Relaxed structures from a DFT study of the aqueous oxidation of the Si-Ge bond of SiH2(OH)-GeH3 (a cluster model of SiGe) by H2O2 with NH3; 3 further explicit waters, its parts already together, multistep oxidation

They can include metastable forms and fragments. Learned potentials proposed many of the starting structures.

The reactants' complex (1 Ge, 17 H, 1 N, 6 O and 1 Si atoms, singlet), relaxed in B3LYP-D4 in a continuum of water:
26
pbc="F F F"
O -0.163 1.139 -0.037
Si -1.05 2.377 0.507
Ge -2.769 1.631 2.011
O 2.847 -2.233 -0.724
O 2.535 -1.704 0.582
N -0.335 -1.337 0.933
O -0.408 0.104 -2.435
O 2.439 0.924 0.217
O 0.429 -2.409 -1.877
H 2.574 -0.71 0.436
H -0.228 3.389 1.242
H -1.725 3.125 -0.599
H -2.182 0.871 3.226
H -3.617 2.794 2.581
H -3.756 0.655 1.326
H 1.948 -2.309 -1.158
H 0.641 -1.685 0.905
H -0.694 -1.367 1.892
H -0.919 -1.927 0.333
H -0.331 -0.326 0.565
H 0.199 0.578 -3.023
H -0.319 0.557 -1.54
H 1.448 1.067 0.096
H 2.844 1.21 -0.615
H 0.461 -2.918 -2.701
H 0.129 -1.497 -2.141

The products' complex (1 Ge, 17 H, 1 N, 6 O and 1 Si atoms, singlet), relaxed in B3LYP-D4 in a continuum of water:
26
pbc="F F F"
O 0.02 -0.231 1.175
Si -0.883 -1.002 2.258
Ge -2.961 -1.781 0.034
O 1.037 -1.573 -0.859
O -1.997 -2.006 1.557
N -0.829 1.529 -0.643
O 1.848 2.488 -0.986
O 2.224 0.217 -2.529
O 2.027 1.443 1.585
H 0.275 -1.997 -1.282
H -1.628 -0.032 3.118
H -0.077 -1.882 3.152
H -2.037 -2.102 -1.152
H -4.119 -2.78 0.155
H -3.444 -0.321 -0.005
H 0.649 -1.086 -0.068
H 0.051 2.034 -0.884
H -1.195 1.056 -1.475
H -1.533 2.188 -0.298
H -0.584 0.806 0.114
H 2.021 2.162 -0.07
H 2.075 1.721 -1.562
H 3.138 -0.079 -2.656
H 1.81 -0.465 -1.937
H 2.824 0.923 1.768
H 1.288 0.77 1.491

An intermediate (1 Ge, 17 H, 1 N, 6 O and 1 Si atoms, singlet), relaxed in B3LYP-D4 in a continuum of water:
26
pbc="F F F"
O 0.051 -0.638 -2.405
Si -0.73 -0.903 -0.807
Ge -0.996 1.478 -0.444
O -1.509 -2.454 1.37
O -1.401 -1.057 0.962
N 2.524 0.431 -1.869
O -3.964 -0.183 1.35
O 2.707 0.508 0.944
O 0.533 0.008 2.552
H -0.482 -0.158 -3.058
H -1.89 -1.678 -1.329
H 0.469 -1.669 -0.368
H -1.69 1.954 0.856
H -1.808 2.094 -1.615
H 0.377 2.196 -0.486
H -0.598 -2.67 1.643
H -0.223 -0.35 2.019
H 2.621 1.389 -2.221
H 1.587 0.037 -2.165
H 3.282 -0.141 -2.254
H -3.925 0.775 1.215
H -3.032 -0.483 1.209
H 2.588 0.44 -0.822
H 1.911 0.323 1.505
H 3.397 -0.081 1.286
H 0.2 0.835 2.932
